Simulation summary

bare W(110), reaction HfCp(NMe2)3 → C11H22HfN3* + H* (by C-H scission; HfCp(NMe2)3 = (cyclopentadienyl)tris(dimethylamido)hafnium) at a full inhibitor layer of aniline (bound by aniline → C6H6N* + ½ H2; 2.0 per nm²), less one molecule per cell,, 1.48 nm² cell, gas at 10 Pa by transition-state theory on optB88-vdW//r2SCAN+rVV10 (remark: not checked against measurements; an unconfirmed saddle; with estimated vibrations) => log10 of the net rate per site in s⁻¹, ignoring competing reactions (150 °C) 4.0, log10 of the net rate per site in s⁻¹, ignoring competing reactions (250 °C) 4.1, log10 of the net rate per site in s⁻¹, ignoring competing reactions (350 °C) 3.5
β-Ga$_2$O$_3$(100) slab in vacuum (6 cation layers, bulk space group C2/m), indexed on a 12.2 × 3.0 × 5.8 Å cell, 2×1 cell, with 4 HF taken up on each face per 35 Å² cell by r2SCAN+rVV10 (remark: not checked against measurements) => surface stress along the cell's 6.08 Å edge (positive if tensile) -0.69 N/m, surface stress perpendicular to the cell's 6.08 Å edge (positive if tensile) 0.24 N/m, magnitude of the shear surface stress along the cell's 6.08 Å edge 0.00 N/m
amorphous InGaZnO$_4$ generated with a cooling rate of 3 K/ps, In atom (neighbours O at 2.10, 2.11, 2.17, 2.17 and 2.35 Å; H at 2.17 Å; nearest metal Zn at 3.08 Å; 2.17 Å from the defect) at an O vacancy holding one H (charge 0; as H on metal; the missing O was bonded to 2 In, 1 Ga and 1 Zn; nearest metals Zn at 1.9 Å, Ga at 1.9 Å, In at 2.0 Å, In at 2.4 Å and Zn at 3.2 Å) by LAK on r2SCAN geometries (remark: a learned potential made the glass; it may ionize in a larger cell; this form is never the stable one in HSE06) => net s spin on the atom (in its PAW sphere) 0.003 electrons, net p spin on the atom (in its PAW sphere) 0.005 electrons, net d spin on the atom (in its PAW sphere) 0.003 electrons
O interstitial at the 48.9° asymmetric Σ51 (1 $\bar{4}$ 0)/($\bar{1}$0 $\bar{2}$ 7) grain boundary in bcc Mo, site ranked 49 of 121 from the most stable by a learned potential, 0.81 solute atoms per nm² by PBEsol + Landauer transport (remark: the same calculation in r2SCAN missed its lab check on pure metals' clean boundaries) => specific resistance added to the clean boundary's -0.013 fΩ m², specific resistance 0.969 fΩ m², mean electron reflection probability (incident from the (1 -4 0) grain) 56.0 %, mean electron reflection probability (incident from the (-10 -2 7) grain) 53.7 %, Landauer conductance per area 0.5659 ×10¹⁵ S/m²